Q: What does r²SCAN give for Ba6SSe3Te2 in C2/m (-2.4% biaxial strain in the (100) plane, other dimensions held)?
A: The E_strain is 15.21 meV per atom and the direction-averaged in-plane stress σip (positive for tension) is -2.720 GPa.